1. BeHgZnS3 in Imm2, (100) surface, 3.7 Å film: HSE06 VBM depth below vacuum 6.0 eV
2. ScCuSSe in C2/m, (0 0 1) face, 11.7 Å thick film: HSEsol VBM depth below vacuum 5.5 eV